Calculated properties

DFT-PBEsol run on NaAgTa2N4 (C2), C2 order (remark: doubtful: it relaxed to a cell whose proportions differ from the given one's by over 8%) finished: electron effective mass = 0.54 m_e
rVV10 run on C22H12N2O2S (P-1), at 4 GPa (remark: doubtful) finished: electron effective mass = 4.14 m_e